| Crystal | Case | Method | Remark | Result |
|---|---|---|---|---|
| amorphous ternary oxide containing indium and zinc in a mole ratio of 5 to 1 | O atom (bonded to 4 In at 2.14 to 2.26 Å), defect-free quenched configuration #6 | LAK on r²SCAN geometries | such values missed their lab check; a learned potential made the glass | electric quadrupole coupling constant C_Q of the O-17 nucleus 2.34 MHz |
| amorphous In-Ga-Zn-O (In:Ga:Zn = 5:1:3) | O atom (bonded to 1 In and 3 Zn; 3.43 Å from the defect) at an O vacancy with one H 3.0 Å away (charge -1; as H on metal; the missing O was bonded to 1 Ga and 2 Zn; the metals nearest to the vacant site are Ga at 1.6 Å, Zn at 1.7 Å, Zn at 2.0 Å, Zn at 3.0 Å and Zn at 3.2 Å) | LAK on r²SCAN geometries | such values missed their lab check; a learned potential made the glass; it may ionize in a larger cell; metals trap two of the electrons, and in HSE06 such forms are almost never as stable as charge +1 | electric quadrupole coupling constant C_Q of the O-17 nucleus -4.35 MHz |
| amorphous In-Ga-Zn-O (In:Ga:Zn = 1:3:6) | O atom (bonded to 1 In, 1 Ga and 2 Zn; 2.51 Å from the defect) at an O vacancy holding one H (charge -1; as H on metal; the missing O was bonded to 1 In, 1 Ga and 2 Zn; nearest metals Zn at 1.6 Å, Zn at 1.8 Å, Ga at 2.2 Å, In at 2.3 Å and Zn at 2.6 Å) | LAK on r²SCAN geometries | such values missed their lab check; a learned potential made the glass; it may ionize in a larger cell; metals trap two of the electrons, and in HSE06 such forms are almost never as stable as charge +1 | electric quadrupole coupling constant C_Q of the O-17 nucleus 2.62 MHz |
| amorphous In-Ga-Zn-O (In:Ga:Zn = 1:3:2) | O atom (bonded to 1 In, 1 Ga and 1 Zn; 3.07 Å from the defect) at interstitial H (charge +1; as a hydroxyl; nearest metals Zn at 2.5 Å, Zn at 2.5 Å, In at 2.6 Å, In at 2.7 Å and In at 2.8 Å) | r2SCAN meta-GGA | such values missed their lab check; a learned potential made the glass | electric quadrupole coupling constant C_Q of the O-17 nucleus 4.00 MHz; quadrupole asymmetry parameter η 0.59 |
| amorphous In-Zn oxide (In:Zn = 1:3) | O atom (bonded to 2 In and 2 Zn; 2.68 Å from the defect) at an O vacancy holding one H (charge +1; as H on metal; the missing O was bonded to 1 In and 3 Zn; nearest metals Zn at 1.8 Å, In at 2.1 Å, Zn at 2.5 Å, Zn at 2.6 Å and Zn at 2.9 Å) | r2SCAN meta-GGA | such values missed their lab check; a learned potential made the glass | electric quadrupole coupling constant C_Q of the O-17 nucleus 3.97 MHz; quadrupole asymmetry parameter η 0.48 |
| amorphous In-Ga-Zn-O (In:Ga:Zn = 5:1:6) | O atom (bonded to 2 In, 1 Ga and 1 Zn; 2.37 Å from the defect) at interstitial H (charge +1; as a hydroxyl; nearest metals In at 2.6 Å, In at 2.7 Å, In at 2.7 Å, Zn at 2.9 Å and Ga at 2.9 Å) | LAK on r²SCAN geometries | such values missed their lab check; a learned potential made the glass; includes a lasting rearrangement of the glass | electric quadrupole coupling constant C_Q of the O-17 nucleus 3.64 MHz |
| amorphous In-Ga-Zn-O (In:Ga:Zn = 2:3:1) | O atom (bonded to 2 In and 1 Ga; 3.43 Å from the defect) at interstitial H (charge -1; as a hydroxyl; nearest metals Ga at 2.3 Å, Ga at 2.3 Å, Ga at 2.7 Å, In at 2.8 Å and In at 2.9 Å) | LAK on r²SCAN geometries | such values missed their lab check; a learned potential made the glass; metals trap two of the electrons, and in HSE06 such forms are almost never as stable as charge +1 | electric quadrupole coupling constant C_Q of the O-17 nucleus 4.96 MHz |
| amorphous In-Ga oxide (In:Ga = 2:1) | O atom (neighbours Ga at 1.88 Å (which has 5 O), In at 2.11 Å (6 O), In at 2.11 Å (6 O); 3.14 Å from the defect) at interstitial H (charge -1; as H on metal; nearest metals In at 1.8 Å, Ga at 2.5 Å, Ga at 2.8 Å, Ga at 2.9 Å and Ga at 3.0 Å) | HSE06 on r²SCAN geometries | such values missed their lab check; a learned potential made the glass; usually not the lowest form at this charge; includes a lasting rearrangement of the glass | electric quadrupole coupling constant C_Q of the O-17 nucleus 5.72 MHz; quadrupole asymmetry parameter η 0.18 |
| amorphous ternary oxide containing indium and gallium in a mole ratio of 1 to 5 | O atom (bonded to 1 In and 2 Ga; 3.02 Å from the defect) at an O vacancy holding one H (charge -1; as H on metal; the missing O was bonded to 1 In and 2 Ga; nearest metals Ga at 1.3 Å, Ga at 2.0 Å, In at 2.2 Å, Ga at 3.5 Å and Ga at 3.6 Å) | HSE06 on r²SCAN geometries | such values missed their lab check; a learned potential made the glass; metals trap two of the electrons, and in HSE06 such forms are almost never as stable as charge +1 | electric quadrupole coupling constant C_Q of the O-17 nucleus 3.91 MHz |
| amorphous-phase In2O3 | O atom (of a hydroxyl; neighbours In at 2.20 Å (which has 5 O), In at 2.27 Å (4 O), In at 2.27 Å (6 O); H at 1.028 Å; 1.03 Å from the defect) at interstitial H (charge -1; as a hydroxyl; nearest metals In at 2.5 Å, In at 2.6 Å, In at 2.8 Å, In at 2.9 Å and In at 3.3 Å) | LAK on r²SCAN geometries | such values missed their lab check; a learned potential made the glass; it may ionize in a larger cell; metals trap two of the electrons, and in HSE06 such forms are almost never as stable as charge +1 | electric quadrupole coupling constant C_Q of the O-17 nucleus -4.08 MHz; quadrupole asymmetry parameter η 0.73 |
| amorphous In-Ga-Zn-O (In:Ga:Zn = 2:1:3) | O atom (bonded to 1 In and 3 Zn; 2.91 Å from the defect) at an O vacancy holding one H (charge +1; as H on metal; the missing O was bonded to 1 In, 1 Ga and 2 Zn; nearest metals Zn at 1.8 Å, Zn at 1.9 Å, In at 2.2 Å, Ga at 2.3 Å and Zn at 3.4 Å) | r2SCAN meta-GGA | such values missed their lab check; a learned potential made the glass | electric quadrupole coupling constant C_Q of the O-17 nucleus 3.12 MHz; quadrupole asymmetry parameter η 0.04 |
| amorphous ternary oxide containing indium and gallium in a mole ratio of 3 to 1 | O atom (bonded to 3 In; to 4 In without the defect; 3.31 Å from the defect) at interstitial H (charge -1; as a hydroxyl; nearest metals In at 2.6 Å, In at 2.6 Å, In at 2.9 Å, In at 3.2 Å and In at 3.5 Å) | r2SCAN meta-GGA | such values missed their lab check; a learned potential made the glass; metals trap two of the electrons, and in HSE06 such forms are almost never as stable as charge +1 | electric quadrupole coupling constant C_Q of the O-17 nucleus -5.00 MHz; quadrupole asymmetry parameter η 0.75 |